| crystal | case | method | remark | result |
|---|---|---|---|---|
| reaction Ru(cymene)(tmm)* → Ru(tmm)* + cymene* on Ru(0001) precovered with 3.8 NH per nm² | 1.59 nm² cell, cymene: p-cymene, tmm: trimethylenemethane | r2SCAN+rVV10//rev-vdW-DF2 | the same calculation in rev-vdW-DF2 missed its lab check on clean surfaces' barriers; the path may rise further; any barrier to entering the layer is left out; only an estimate, as no saddle converged | apparent activation barrier, referenced to the gas-phase reactant -0.20 eV |
| CH3OH* decomposition into CH3* and OH* on the Mo(321) surface carrying 1.8 acac groups per nm² | 1.67 nm² cell, acac: acetylacetonate | RPBE//rev-vdW-DF2 | the layer has a lower arrangement that the search missed; the program warned about an electronic state; any barrier to entering the layer is left out | apparent activation barrier, referenced to the gas-phase reactant 0.41 eV |
| the reaction Rh(CH2CHCHCH2)(Cp)* → Rh(CH2CHCHCH)(Cp)* + H* on Rh(111) precovered with 5.7 NH per nm² | 1.57 nm² cell | r2SCAN+rVV10//rev-vdW-DF2 | the same calculation in rev-vdW-DF2 missed its lab check on clean surfaces' barriers; the slab's lower magnetic state isn't used | apparent activation barrier, referenced to the gas-phase reactant -0.63 eV |
| surface reaction Ir(CH2CHCH2)3_ads → Ir(CH2CHCH2)2(CH2CCH2)_ads + H_ads on Ir(211) with 2.2 × 10¹⁴ cm⁻² of preadsorbed CH2CHCH2 | 1.82 nm² cell | RPBE//rev-vdW-DF2 | - | apparent activation barrier, referenced to the gas-phase reactant 2.04 eV; difference in gas-referenced transition-state energy between the covered and clean surfaces (covered − clean) 3.43 eV |